DFT results

Crystal & Symmetry & Case & Functional & Remark & Result \\
\hline
cubic Sc-Cu-Al compound Sc$_2$CuAl & Fm-3m, cubic & (311) surface plane & r2SCAN meta-GGA & - & work function φ 3.54 eV \\
cubic Ag3 Br1 Te1 & P2$_1$3, cubic & - & r2SCAN+rVV10 & - & K$_0$ 39 GPa \\
hexagonal dysprosium yttrium indium oxide DyY$_2$In$_3$O$_9$ & P6$_3$cm, hexagonal & - & HSE06 hybrid DFT & 4f levels left out & calculated smallest valence-to-conduction band separation at the same k-point 3.88 eV \\
monoclinic Hf4 N10 Sc2 Ta1 Ti1 & Cm, monoclinic & - & r2SCAN meta-GGA & - & net magnetization 0.00 Bohr magnetons per atom \\